Computed values

Compound; Symmetry; System; Functional; Remark; Result
adsorbate-free Co(0001) surface; -; ordered monolayer of the carboxylic acid C12H22O2 (R-COOH → RCOO* + ½ H2, R = undec-10-enyl), 2-molecule cell, 5.44 molecules/nm²; r2SCAN+rVV10 on rev-vdW-DF2 geometries; "this kind of calculation missed its lab check; such changes were mostly too negative"; Φ_coated − Φ_uncoated -1.23 eV
thermal ALD of MoSi2 on Mo/Si-terminated tetragonal MoSi2(110) from Mo((CH3)3CN)2(N(CH3)2)2, then Si3H8; -; doses: 10 Pa for 2 s then 100 Pa for 10 s, with 5 s purges; a mean-field microkinetic model on rev-vdW-DF2 (worse than guessing on published processes); "this model missed its lab check; growth from the precursor alone may be false; the model has no sink for the precursor's carbon, so any that stays limits growth; saturation is unsure, as dense layers rebuild the surface; no growth of MoSi2, with solid C favoured; that may be false, as this functional puts deposition too far uphill"; "net Mo growth per cycle at 200 °C 0.0056 atoms/nm²; net Si growth per cycle at 200 °C 0.011 atoms/nm²; net Mo growth per cycle at 300 °C 0.0054 atoms/nm²; net Si growth per cycle at 300 °C 0.011 atoms/nm²"
α-Al2O3; -; Sc-for-Al substitution (Sc_Al), charge -1, spin 1/2, about C1 symmetry, nucleus: Al with 6 O at 1.84 to 2.00 Å, 2.85 Å from the atom with the most spin; DD-PBE0 on HSE06 geometries; the isotropic part lacks core polarization; "²⁷Al Fermi contact coupling A_iso 4.88 MHz; axial part b of the aluminum-27 hyperfine interaction (A∥ = A_iso + 2b) 0.61 MHz"
SiC; F-43m; relaxed [100] tensile loading at a fixed hydrostatic pressure of 8 GPa, with the pressurized crystal as the stress and strain reference; RPBE; -; "true stress at 1% elongation 3.31 GPa; true stress at 2.5% elongation 8.48 GPa; true stress at 5% elongation 17.5 GPa; true stress at 7.5% elongation 26.9 GPa; true stress at 10% elongation 36.5 GPa; true stress at 12.5% elongation 45.9 GPa"
α-In2Se3-type monolayer of Al2Se3 at the transition state of uniform reversal with its dipole opposite to the polar form's; -; lower metal fourfold and upper metal sixfold coordinated, perpendicular applied field D/ε0, positive when pointing up, clamped-ion; DFT (LDA); not checked against measurements; "energy difference from the polar phase in an applied field of -2 V/nm 106.16 meV per 5-atom cell; energy difference from the polar phase in an applied field of -1 V/nm 86.36 meV per 5-atom cell; energy difference from the polar phase in an applied field of -0.4 V/nm 74.51 meV per 5-atom cell; energy difference from the polar phase in an applied field of 0 V/nm 66.63 meV per 5-atom cell; energy difference from the polar phase in an applied field of 0.4 V/nm 58.75 meV per 5-atom cell; energy difference from the polar phase in an applied field of 1 V/nm 46.95 meV per 5-atom cell"
clean AlN(10-10); -; "reaction PH3(g) → PH2* + H* (dissociative adsorption; PH2 goes to the Al atom and H to the N atom) at two top atoms that face each other across a trough (bare Al and bare N), 1.23 nm² cell"; HSE06-D3(BJ)//r2SCAN+rVV10; r2SCAN+rVV10 missed its lab check on barriers; "barrier height ΔE‡ referenced to the adsorbed reactant state 0.31 eV; E(TS) − E(separated reactants) -0.97 eV; energy barrier in the reverse direction 1.07 eV"
non-crystalline Ga2O3; -; "O atom (bonded to 3 Ga; 3.81 Å from the defect) at an O vacancy holding two H (charge +2; as one H on metal and a hydroxyl; the missing O was bonded to 3 Ga; nearest metals Ga at 1.9 Å, Ga at 2.3 Å, Ga at 2.5 Å, Ga at 2.7 Å and Ga at 2.9 Å)"; DFT-r2SCAN; "such values missed their lab check; a learned potential made the glass"; "¹⁷O NMR quadrupolar coupling parameter C_Q 5.02 MHz; asymmetry parameter η of the electric field gradient tensor 0.26"
added nitrogen atom in amorphous Ta50Si20N30; -; in one cell, at the highest saddle of the easiest endless path, with nearby atoms Si 1.70, Si 1.78, Ta 2.11, Ta 2.19 Å away, without zero-point energy; PBEsol on rescaled r2SCAN geometries; "not checked against measurements; exchange with the host's own atoms wasn't searched, and may be easier; for H in metallic glasses such barriers are mostly above the measured ones; a learned potential made the glass"; permeation activation energy EP per atom with respect to N2 gas 0.78 eV